{"compound": "amorphous InGaZnO₄", "system": "Ga atom (bonded to 6 O; 3.98 Å from the defect) at an O vacancy (charge +2; the missing O was bonded to 3 In and 1 Ga; nearest metals In at 2.1 Å, Ga at 2.3 Å, In at 2.5 Å, In at 3.0 Å and Ga at 3.3 Å)", "method": "HSE06 on r2SCAN geometries", "remark": "such values missed their lab check; a learned potential made the glass; includes a lasting rearrangement of the glass", "⁷¹Ga NMR quadrupolar coupling parameter C_Q [MHz]": 15.2}
{"compound": "amorphous In-Ga-Zn oxide (In:Ga:Zn = 1:3:2)", "system": "Ga atom (bonded to 4 O; 3.37 Å from the defect) at interstitial H (charge -1; as a hydroxyl; nearest metals Ga at 2.4 Å, Zn at 2.7 Å, Ga at 2.9 Å, In at 3.1 Å and In at 3.2 Å)", "method": "LAK on r2SCAN geometries", "remark": "such values missed their lab check; a learned potential made the glass; metals trap two of the electrons, and in HSE06 such forms are almost never as stable as charge +1; includes a lasting rearrangement of the glass", "⁷¹Ga NMR quadrupolar coupling parameter C_Q [MHz]": 12.1}
{"compound": "amorphous Ga2O3", "system": "Ga atom (bonded to 4 O at 1.81 to 1.88 Å), defect-free, quenched sample 4", "method": "HSE06 on r2SCAN geometries", "remark": "such values missed their lab check; a learned potential made the glass", "⁷¹Ga NMR quadrupolar coupling parameter C_Q [MHz]": -20.7}
{"compound": "amorphous indium-gallium oxide (1:2 In:Ga)", "system": "Ga atom (bonded to 4 O at 1.80 to 1.86 Å), defect-free, quenched sample 1", "method": "r2SCAN with semicore states", "remark": "such values missed their lab check; a learned potential made the glass", "⁷¹Ga NMR quadrupolar coupling parameter C_Q [MHz]": 21.6}